We ran rev-vdW-DF2 on an ordered monolayer of the aminosilane C12H29NSi (O-H* + R-SiMe2(NMe2) → O-SiMe2R* + HNMe2, R = octyl) on (0001) face of α-quartz (SiO2) carrying 9.7 geminal silanol groups per square nanometre (molecular coverage 3.25 nm⁻², 2 per periodic cell) (remark: not checked against measurements) and found that its reaction energy per molecule (from the uncoated surface and the gas, negative if favourable) is -0.67 eV and its reaction energy per area (from the uncoated surface and the gas, negative if favourable) is -2.2 eV/nm². We ran rev-vdW-DF2 on an ordered monolayer of the carboxylic acid C12H24O2 (R-COOH → RCOO* + ½ H2, R = undecyl) on clean Cu(111) (molecular coverage 5.21 nm⁻², 2 per periodic cell) (remark: not checked against measurements) and found that its reaction energy per molecule (from the uncoated surface and the gas, negative if favourable) is -1.46 eV, its reaction energy per area (from the uncoated surface and the gas, negative if favourable) is -7.6 eV/nm² and its work function of the uncoated surface is 5.07 eV. We ran BEEF-vdW on rev-vdW-DF2 geometries on an ordered monolayer of the thiol C2H6S (R-SH → RS* + ½ H2, R = ethyl) on clean Mo(110) (molecular coverage 3.58 nm⁻², 1 per periodic cell) (remark: not checked against measurements) and found that its reaction energy per molecule (from the uncoated surface and the gas, negative if favourable) is -2.29 eV and its work function of the uncoated surface is 4.79 eV. We ran BEEF-vdW on rev-vdW-DF2 geometries on an ordered monolayer of the sulfonic acid C10H5F17O3S (R-SO3H → RSO3* + H*, R = 1H,1H,2H,2H-perfluorodecyl, H* on a surface anion) on bare α-Al2O3(0001) (3.41 molecules per nm², 2 per cell) (remark: not checked against measurements) and found that its reaction energy per molecule (from the uncoated surface and the gas, negative if favourable) is -3.29 eV. When an ordered monolayer of the sulfonic acid C12H26O3S (R-SO3H → RSO3* + ½ H2, R = dodecyl) on clean Ru(0001) (molecular coverage 3.17 nm⁻², 1 per periodic cell) is calculated with rev-vdW-DF2 (remark: not checked against measurements), the reaction energy per molecule (from the uncoated surface and the gas, negative if favourable) is -2.61 eV, the reaction energy per area (from the uncoated surface and the gas, negative if favourable) is -8.3 eV/nm² and the work function of the uncoated surface is 5.34 eV. When an ordered monolayer of the thiol C11H24OS (R-SH → RS* + H*, R = 11-hydroxyundecyl, H* on a surface anion) on bare anatase TiO2(101) (3.45 molecules per nm², 2 per cell) is calculated with BEEF-vdW on rev-vdW-DF2 geometries (remark: not checked against measurements; protons moved, so the layer isn't quite the equation's product), the reaction energy per molecule (from the uncoated surface and the gas, negative if favourable) is -1.28 eV. When an ordered monolayer of the thiol C12H26S (R-SH → RS* + H*, R = dodecyl, H* on a surface anion) on bare m-HfO2(001) surface (molecular coverage 3.79 nm⁻², 1 per periodic cell) is calculated with BEEF-vdW on rev-vdW-DF2 geometries (remark: not checked against measurements), the reaction energy per molecule (from the uncoated surface and the gas, negative if favourable) is -1.68 eV. We ran BEEF-vdW on rev-vdW-DF2 geometries on an ordered monolayer of the amine C12H27N (R-NH2 → RNH2*, R = dodecyl) on clean Cu2O(111) surface (molecular coverage 4.84 nm⁻², 3 per periodic cell) (remark: not checked against measurements; a non-stoichiometric surface may be more stable; not every molecule is bonded to the surface; includes a rearrangement of the surface) and found that its reaction energy per molecule (from the uncoated surface and the gas, negative if favourable) is -1.76 eV. We ran rev-vdW-DF2 on an ordered monolayer of the carboxylic acid C13H26O2 (R-COOH → RCOO* + ½ H2, R = dodecyl) on clean Ag(111) (molecular coverage 3.97 nm⁻², 2 per periodic cell) (remark: not checked against measurements) and found that its reaction energy per molecule (from the uncoated surface and the gas, negative if favourable) is -1.18 eV, its reaction energy per area (from the uncoated surface and the gas, negative if favourable) is -4.7 eV/nm² and its work function of the uncoated surface is 4.80 eV. We ran BEEF-vdW on rev-vdW-DF2 geometries on an ordered monolayer of the phosphonic acid C4H11O3P (R-PO(OH)2 → RPO3H* + H*, R = butyl, H* on a surface anion) on bare m-WO3(001) surface (molecular coverage 3.69 nm⁻², 2 per periodic cell) (remark: not checked against measurements; protons moved, so the layer isn't quite the equation's product) and found that its reaction energy per molecule (from the uncoated surface and the gas, negative if favourable) is -1.46 eV. When an ordered monolayer of the amine C4H11N (R-NH2 → RNH2*, R = butyl) on clean Co(0001) (molecular coverage 4.76 nm⁻², 1 per periodic cell) is calculated with rev-vdW-DF2 (remark: not checked against measurements), the reaction energy per molecule (from the uncoated surface and the gas, negative if favourable) is -1.04 eV, the reaction energy per area (from the uncoated surface and the gas, negative if favourable) is -5.0 eV/nm² and the work function of the uncoated surface is 5.23 eV. When an ordered monolayer of the sulfonic acid C8H18O3S (R-SO3H → RSO3* + ½ H2, R = octyl) on bare W(110) (4.72 molecules per nm², 1 per cell) is calculated with optB88-vdW on rev-vdW-DF2 geometries (remark: not checked against measurements), the reaction energy per molecule (from the uncoated surface and the gas, negative if favourable) is -3.46 eV.